Simulation summary

[r2SCAN + T-matrix and Boltzmann transport] zinc-blende AlAs (space group F-43m), Se on As's site, charge +1, no free-carrier scattering, 1e20 defects/cm³ (remark: this method missed its lab check on dopants that give free carriers; the defect's scattering is probably a little low; the change in the bonds probably reaches beyond the atoms calculated): lattice thermal conductivity at 300 K with defect scattering from force-constant changes only = 87.6 W m-1 K-1
[B2GP-PLYP-D3(BJ)//ωB97X-D3(BJ)] gas-phase dissociative ionization e⁻ + PhCF3 → C7H4F3 (SMILES FC(F)(F)c1[c]cccc1) + H⁺ + 2 e⁻, parent molecule: trifluoromethylbenzene (remark: this method's mean absolute error is over its lab check's limit): Eth (thermochemical, 0 K) = 18.42 eV
[PBE0-D3(BJ)] gas-phase reaction BiEt → Bi + Et (remark: not checked against measurements): BDE at 298 K = 150.9 kJ/mol, ΔS of reaction at T = 298 K and p = 1 bar = 128 J/(mol K)
[r2SCAN + transition-state theory with a kT/h prefactor] Si dangling bond with mixed back-bonding (two C, one N) near nitrided-SiO2-covered 4H-SiC(11-20), 0.6 Å into the 4H-SiC from interface 1, total charge 0, reaction: Si-H → bare Si + H in a nearby bond (remark: one path at one site in one model; the bonds that change differ from those named; the same calculation in HSE06 missed its lab check): order of magnitude, log10(k/s⁻¹), of the forward rate with zero-point vibrational energy correction at 125 °C = -26.4, order of magnitude, log10(k/s⁻¹), of the forward rate with zero-point vibrational energy correction at 400 °C = -10.1, log10 of the backward rate constant in s⁻¹, including ZPE correction, at 125 °C = 7.4, log10 of the backward rate constant in s⁻¹, including ZPE correction, at 400 °C = 9.9
[r²SCAN] amorphous oxide with a metal composition of In:Ga:Zn = 2:1:1, O atom (bonded to 2 In and 1 Ga; 3.32 Å from the defect) at an O vacancy (charge 0; the missing O was bonded to 2 In and 2 Zn; nearest metals Zn at 1.6 Å, Zn at 1.9 Å, In at 2.1 Å, In at 2.5 Å and Ga at 3.4 Å) (remark: such values missed their lab check; a learned potential made the glass): C_Q (e²qQ/h) of ¹⁷O = 5.04 MHz, asymmetry ηQ of the quadrupole coupling tensor = 0.13
[r2SCAN+rVV10] a-SiO2 (4.1 Si-CH3/nm²), F atom (bonded to Hf; F-Hf 1.94 Å; one of 2 alike) of intact adsorbed HfF4, surface concentration Γ = 0.69 nm⁻² (remark: one small patch, and a learned potential made the glass): vertical offset Δz from the highest non-H atom of the pre-adsorption surface = 1.0 Å
[r²SCAN] (Li, Ta)-codoped w-AlN with Li on 12.5% and Ta on 12.5% of cation sites, 0 GPa, Al36Li6Ta6N48 quasirandom supercell, single configuration (remark: not checked against measurements): cell length a = 3.206 Å, lattice constant c = 4.885 Å
[DD-r2SCAN] c-Si, C–vacancy defect pair (CSi–VSi), net spin moment: 1 μB for charge +1, 0 μB for charge 0 (remark: the spin is unsure; may be a broken-symmetry spin state; such barriers missed their lab check, and real ones can be far lower): Marcus barrier for conduction-band electron capture by the +1 charge state = 1.00 eV, classical barrier to hole trapping by the defect in charge state 0, from configuration-coordinate curves = 0.01 eV, Marcus barrier for hole capture in charge state 0 = 0.00 eV
[HSE06 on r2SCAN geometries] amorphous oxide with a metal composition of In:Ga:Zn = 4:1:1, O atom (bonded to 3 In; to 4 In without the defect; 1.87 Å from the defect) at an O vacancy (charge +2; the missing O was bonded to 2 In and 1 Ga; nearest metals In at 2.1 Å, In at 2.2 Å, Ga at 2.2 Å, In at 3.2 Å and In at 3.9 Å) (remark: such values missed their lab check; a learned potential made the glass): C_Q (e²qQ/h) of ¹⁷O = 6.58 MHz
[PBEsol] polar orthorhombic (Pca21) ZrO2 with La on 6.25% of the cation sites and compensating vacancies on 1.56% of the O sites, (001) film at 0% biaxial strain, one quasi-random Zr30La2O63 cell, single domain, axis 1 the long one and 3 along the polarization as counted from fluorite (remark: not checked against measurements): elastic constant C11 = 331 GPa, elastic constant C22 = 344 GPa, elastic constant C33 = 343 GPa, elastic constant C23 = 120 GPa, elastic constant C13 = 108 GPa, elastic constant C12 = 133 GPa
[r2SCAN+rVV10] unsupported 6-cation-layer ZrO2 (001) slab cleaved from the tetragonal P42/nmc phase, 1 oxygen per 26 Å² of each face exchanged for 2 chlorine apiece, indices for lattice parameters 3.6, 3.6 and 5.2 Å (remark: not checked against measurements; it may have no barrier to the lower form; only metastable; the k-mesh can miss a band edge): E_vac − E_VBM averaged over both surfaces = 8.11 eV, electron affinity averaged over both surfaces = 4.70 eV, theoretical Eg (counting any surface states) = 3.4 eV
[r2SCAN+rVV10 on rescaled r2SCAN geometries] IrAl (space group Pm-3m), F trapped at a vacancy of Ir, F next to 6 Al, including the vacancy's formation, F taken from HF with release of H2, removed Ir referred to the pure element (remark: not checked against measurements; the real crystal is probably full of vacancies, unlike this ideal one): E_sol (no ZPE) = 1.92 eV, E_sol incl. r2SCAN ZPE = 1.85 eV
[ωB97X-D3(BJ)] gaseous Ge(vinyl)3⁻, singlet, anion of: trivinylgermanium: Hirshfeld charge on Ge = -0.06 e, least positive Hirshfeld charge on one vinyl ligand = -0.33 e, most positive Hirshfeld charge on one vinyl ligand = -0.29 e
[LDA] Ti-doped t-Hf0.5Zr0.5O2 (P42/nmc, 37.5% Ti on cation sites), 0 GPa, Ti12Hf10Zr10O64 quasirandom supercell, single configuration (remark: the same calculation in r2SCAN+rVV10 missed its lab check; the tetragonal cell is distorted, and is tetragonal only on average): mean static relative permittivity at constant strain = 44.7, lowest principal static dielectric constant at constant strain = 22.5, intermediate principal value of the clamped static dielectric tensor = 47.9, largest principal static relative permittivity ε^S = 63.8
[r2SCAN+rVV10] (3 OH + H2O)/GaN(0001) with one adsorbate atop every surface Ga, band of the Ga-O stretch of OH bonded to Ga (mixed with the torsion of OH bonded to Ga; motion of the slab's own bonds; 10 modes per cell), supercell cross-section 1.0 nm² (remark: the slab has an unscreened polarization field): harmonic vibrational frequency of the band's lowest mode = 566 cm-1, highest harmonic normal-mode frequency within the band = 633 cm-1, harmonic frequency ω seen with the IR field perpendicular to the surface plane = 627 cm-1, harmonic wavenumber for an electric field parallel to the surface = 592 cm-1
[ωB97M-V//ωB97X-D3(BJ)] gas-phase dissociation GeMe3(tBu)⁺ → GeMe2(tBu) + CH3⁺ (remark: not checked against measurements): dissociation energy D_0 = 5.21 eV
[HSE06] baddeleyite-type HfO2, W interstitial (W_i), charge -3, spin 1/2, about C1 symmetry, nucleus: Hf with 7 O at 2.10 to 2.27 Å and 1 W at 2.57 Å, 2.57 Å from the atom with the most spin (remark: this charge is never the stable one): local spin population from Voronoi analysis = 0.170 electrons, Ns↑ − Ns↓ in the atom's PAW sphere = 0.002 electrons, atomic p spin population ρp (PAW sphere) = 0.004 electrons, d-projected spin magnetization within the atom's PAW sphere = 0.116 electrons
[LDA] zinc blende AlN with Ca on 4.17% of the cation sites and Zr on 4.17% of the cation sites, stress-free, one quasi-random Al44Ca2Zr2N48 cell (remark: not checked against measurements): cell length a = 4.400 Å
[r²SCAN] am-InGaZnO4, O vacancy (charge +1; the missing O was bonded to 2 In and 1 Zn; nearest metals In at 1.9 Å, In at 1.9 Å, Zn at 2.9 Å, Zn at 3.4 Å and Ga at 3.6 Å) (remark: not checked against measurements; a learned potential made the glass; this form is never the stable one in HSE06): standard deviation of the full EPR spectrum due to In, Ga and H hyperfine splittings = 253.6 mT, rms EPR linewidth ΔB_rms (whole pattern, In, Ga and H hyperfine structure, top-contributing nucleus left out) = 110.2 mT, participation ratio (PR) of the spin density as a fraction of a roughly 170-atom cell = 0.048
[r2SCAN+rVV10] adsorbed SiH4 on unpassivated Ge(100) with a p(2×2) buckled-dimer reconstruction, 0.78 intact molecules per nm²: net Bader charge of the adsorbate = 0.03 e, adsorption-induced vacuum level shift = -0.27 eV
[HSE06] Y11Ni4In9 (space group Cmmm), geometry optimized at the r²SCAN level, axis convention c < a < b: specific Sharvin conductance, (111) plane = 0.372 ×10¹⁵ S/m²
[rev-vdW-DF2 with spin-orbit coupling] a parallel bilayer of MoSe2 on WSe2 in AbA BcB stacking, sites lettered from the bottom, anions in capitals, strained to a common lattice, doped by two symmetric gates, carriers at 300 K, atoms held fixed, steps are vacuum above minus below, each extrapolated to the plane midway between the outermost atoms (remark: the same calculation in r2SCAN+rVV10 missed its lab check): electrostatic potential jump at a sheet hole density of 3×10¹³ cm⁻² = -205.6 mV, electrostatic potential jump at a sheet hole density of 1×10¹³ cm⁻² = -154.6 mV, electrostatic potential jump at a sheet hole density of 0.3×10¹³ cm⁻² = -115.4 mV, electrostatic potential step without doping = -94.3 mV, electrostatic potential jump at a sheet electron density of 0.3×10¹³ cm⁻² = -97.4 mV, electrostatic potential jump at a sheet electron density of 1×10¹³ cm⁻² = -103.9 mV
[PBE0-D3(BJ)//ωB97X-D3(BJ)] the gas-phase dissociative electron attachment e⁻ + POI2 → POI + I⁻ (remark: not checked against measurements): Eth (thermochemical, 0 K) = -2.10 eV
[LAK on r2SCAN geometries] In2O3 (cubic, Ia-3) with a substitutional La content of 9.5×10²⁰/cm³ (3.12% of In lattice sites), neutral dopants periodically arranged on sites of symmetry 2 with 6-fold oxygen coordination, undoped lattice constants from r2SCAN, SOC omitted (remark: not checked against measurements; another form is close in energy, and other methods may prefer it): Ω_cell × rms electron–dopant matrix element Mkk′ for k and k′ 0.62 Å⁻¹ apart at 1.21 eV from the band edge = 51 eV Å³
[LAK on r2SCAN geometries] amorphous oxide with a metal composition of In:Ga:Zn = 3:1:1, O atom (bonded to 2 In and 2 Ga at 1.84 to 2.51 Å), undefected host, quenched structure no. 4 (remark: such values missed their lab check; a learned potential made the glass): C_Q (e²qQ/h) of ¹⁷O = 3.00 MHz
[DD-PBE0] oxygen vacancy in amorphous indium–gallium–zinc oxide (In:Ga:Zn atomic ratio 2:1:2), realization no. 5 of the 161-atom cell, electron chemical potential at the CBM, atomic reference ½O2 (remark: a learned potential made the glass; not checked against measurements; corrected for the glass's own relaxation): formation energy of the most stable site plus percolation barrier for migration, charge +2 = 3.96 eV
[ωB97M-V/SMD//B3LYP-D4] cleavage of the In–N bond by H3PO4 in water for the InCl2(H2O)-NH2 cluster model of InN, 1 M etchant, 3 more waters treated explicitly, bond from the metal to the incoming group forms first (remark: this method missed its lab check; includes the metal's uptake of water; the metal may hold too few waters): Gibbs free energy of association of the separated reactants into the reactant complex at 25 °C = -38.4 kJ/mol, G(TS1) − G(separated reactants) for In–O formation at 25 °C = -10.1 kJ/mol, G(intermediate) − G(separated reactants) at 25 °C (bond intact, new non-aqua ligand on the metal) = -56.8 kJ/mol, Gibbs energy at 25 °C of the second transition state, where the indium–nitrogen bond breaks, referenced to infinitely separated reactants = 11.4 kJ/mol, relative free energy of the product complex (PC) at 25 °C, with the sum of the isolated reactants set to zero = -47.8 kJ/mol
[LAK on r2SCAN geometries] amorphous In-Ga oxide (In:Ga = 1:1), In atom (bonded to 6 O; 3.74 Å from the defect) at an O vacancy holding two H (charge 0; as two H on metals; the missing O was bonded to 1 In and 2 Ga; nearest metals Ga at 1.9 Å, Ga at 2.0 Å, In at 2.2 Å, In at 3.2 Å and Ga at 3.2 Å) (remark: such values missed their lab check, which had only other elements; a learned potential made the glass): ¹¹⁵In quadrupolar coupling constant C_Q = -163 MHz
[harmonic transition-state theory on optB88-vdW//rev-vdW-DF2] reaction SiF2I2(a) → SiF2I(a) + I(a) on RhSi(011) in the MnP structure with Si termination (axes b < a < c) (remark: the same calculation in rev-vdW-DF2 missed its lab check on barriers): base-10 logarithm of the forward reaction rate constant in s⁻¹ at 200 °C = 11.8, base-10 logarithm of the forward reaction rate constant in s⁻¹ at 300 °C = 12.0, base-10 logarithm of the forward reaction rate constant in s⁻¹ at 400 °C = 12.2, log10 of the reverse rate constant in s⁻¹ at 300 °C, per site at unit coverages = -1.0, log₁₀ of the surface reaction probability per collision from the gas phase at 300 °C = 0.0
[r2SCAN+rVV10//rev-vdW-DF2] PdP3 (space group Im-3) (remark: not checked against measurements; counts from a falsely ferromagnetic state of an element): harmonic Gibbs free energy of formation at 200 °C from solid Pd and black phosphorus = -0.282 eV atom⁻¹, harmonic Gibbs free energy of formation at 300 °C from solid Pd and black phosphorus = -0.280 eV atom⁻¹, harmonic Gibbs free energy of formation at 400 °C from solid Pd and black phosphorus = -0.278 eV atom⁻¹
[optB88-vdW//r2SCAN+rVV10] clean Co(0001), reaction [C2H5O]* + Ru(EtCp)2 → EtCp* + [C2H5O]Ru(EtCp) (Ru(EtCp)2 = bis(ethylcyclopentadienyl)ruthenium) at a full inhibitor layer of ethanol (bound by EtOH → C2H5O* + ½ H2; 5.4 per nm²), simulation cell cross-section 1.47 nm² (remark: not checked against measurements): reaction energy before product desorption, relative to the separated reactants = 1.91 eV, reaction energy from the separated reactants to the separated products = 2.66 eV
[r2SCAN+rVV10] bare wurtzite ZnO(10-10), etch step COF2(g) → COF (on 1 O and 1 Zn) + F (on 2 Zn) (COF2 breaking its C-F bond), 1.34 nm² cell (remark: the path starts from an adduct; the saddle covers only a later part of the step): ZPE correction to Ea (adsorbed state → TS) = -0.02 eV